DFT results

crystal	symmetry	case	method	remark	result
PbMg4SeTe4	R3m	-	r2SCAN meta-GGA	doubtful	hole mass (harmonic mean over directions) 1.216 m_e
Pb2ZrGeN4	Cm	-	GLLB-SC	-	hole mass (harmonic mean over directions) 0.966 m_e
ordered GeS0.25Se0.75	Pm	-1% isotropic strain within the (001) plane	GLLB-SC	-	hole mass (harmonic mean over directions) 0.669 m_e
B4N3As	P-6m2	in the unit cell of B4N3P	WC	-	hole mass (harmonic mean over directions) 0.423 m_e
TiGeSi2O8	Immm	+1% isotropic strain within the (100) plane	rSCAN	-	hole mass (harmonic mean over directions) 1.545 m_e; energy relative to the unstrained cell 2.370 meV/atom; mean in-plane stress, positive in tension 4.669 GPa
ordered Sr0.5Ba0.5Mg2Sb2	P2/m	-	DFT (PBEsol)	-	hole mass (harmonic mean over directions) 0.225 m_e; shear modulus (Hill average) 26.34 GPa; Young's modulus (Hill average) 64.81 GPa; Poisson's ratio (Hill average) 0.230; longitudinal speed of sound in a polycrystal 4.139 km/s
Li2CuW2O8	P-1	+3% [100] uniaxial strain, lateral dimensions fixed	DFT (PBE)	doubtful	hole mass (harmonic mean over directions) 1.586 m_e
Ga2AlPAs2	I-4m2	-	WC	-	hole mass (harmonic mean over directions) 0.167 m_e
InGaAlP3	Cm	+1.6% biaxial strain parallel to (100), zero out-of-plane strain	r2SCAN meta-GGA	-	hole mass (harmonic mean over directions) 0.266 m_e; energy relative to the unstrained cell 6.613 meV/atom; mean in-plane stress, positive in tension 2.974 GPa
Ba2SrTi3O9	P4mm	-	DFT (PBE)	doubtful	hole mass (harmonic mean over directions) 1.276 m_e
MgSO4	I-4	-	TPSS	doubtful	hole mass (harmonic mean over directions) 7.694 m_e
YLuO3	R32	-	WC	doubtful	hole mass (harmonic mean over directions) 1.654 m_e
ordered Sn0.625Ge0.375O	Imm2	+1.5% isotropic strain within the (001) plane	r2SCAN+rVV10	-	hole mass (harmonic mean over directions) 1.512 m_e; energy relative to the unstrained cell 4.629 meV/atom; mean in-plane stress, positive in tension 3.037 GPa
InPS4	I-4	under 1 GPa pressure	PBEsol+D3(BJ)	-	hole mass (harmonic mean over directions) 0.811 m_e
Sn5MgO6	Pm	-	r2SCAN+D3(BJ)	-	hole mass (harmonic mean over directions) 0.851 m_e
ZrSi3O8	C2	-	DFT (PBEsol)	doubtful	hole mass (harmonic mean over directions) 2.342 m_e
ordered MgS0.25Se0.25Te0.5	P3m1	-	r2SCAN meta-GGA	-	hole mass (harmonic mean over directions) 0.558 m_e
ordered In0.5Ga0.5S	R3m	-	r2SCAN+D3(BJ)	-	hole mass (harmonic mean over directions) 0.401 m_e
ordered GaSe0.5S0.5	P-6m2	-1.2% isotropic strain within the (0001) plane	GLLB-SC	-	hole mass (harmonic mean over directions) 0.450 m_e
Sn2S3Se	P3m1	-	PBE+D3(BJ)	-	hole mass (harmonic mean over directions) 0.601 m_e; shear modulus (Hill average) 22.08 GPa; Young's modulus (Hill average) 54.74 GPa; elastic constant C11 119.3 GPa; elastic constant C12 31.77 GPa
ZnLu2O4	I4/mmm	in the unit cell of ZnLa2O4	DFT (PBEsol)	doubtful: the gap is so narrow that the bands may be inverted	hole mass (harmonic mean over directions) 0.717 m_e
LiSbF4	R-3m	-	DFT-LDA	doubtful	hole mass (harmonic mean over directions) 6.662 m_e
ordered GaP0.2As0.8	R3m	+0.5% isotropic strain within the (0001) plane	TPSS	-	hole mass (harmonic mean over directions) 0.113 m_e
B3NP2	P3m1	-	DFT (PBE)	-	hole mass (harmonic mean over directions) 0.356 m_e; shear modulus (Hill average) 144.6 GPa; Young's modulus (Hill average) 346.0 GPa; elastic constant C11 368.6 GPa; elastic constant C12 121.3 GPa